DFT results

[PBEsol] In4GaAs3Sb2 (space group #160), under biaxial strain of +0.5% in the (11-20) plane (remark: without LO-TO splitting): top optical phonon = 215 cm⁻¹
[rVV10] CuYTe2 (space group R3m) (remark: doubtful: the gap is so narrow that the bands may be inverted): mean electron mass = 1.02 electron masses
[PBEsol] Sc3Ga2N5 (space group #12): energy of formation = -1.26 eV per atom
[SevenNet-0 (machine-learned potential)] Cu3AsSe4 (space group #215), 0.5 GPa: volume = 22.0 Å³ per atom
[HISS] MgAlGaSnAs4 (space group #82), 4 GPa: lowest optical phonon at the zone centre (negative if imaginary) = 75.38 cm⁻¹
[r2SCAN+D3(BJ)] Ba2Al2Se5 (space group #164) (remark: without LO-TO splitting): top optical phonon = 447 cm⁻¹
[optB86b-vdW+U+SOC] MoZnInF6 (space group P312): net moment = 0.33 μB per atom
[HSE12s] CaMgSi (space group #216): lowest optical phonon at the zone centre (negative if imaginary) = 231.0 cm⁻¹
[HSE06+D3(BJ)] TiMoSSe3 (space group #156), under biaxial strain of +0.8% in the (0001) plane: volume = 19.3 Å³ per atom
[PBEsol] La2InGa3Al4 (space group #38), +1.6% [001] uniaxial strain: volume = 20.9 Å³ per atom
[M11] SnC2O4 (space group #15): calculated band gap = 9.13 eV
[PBEsol] RuN2 (space group #58), +1.5% [001] uniaxial strain: calculated band gap = 0.00 eV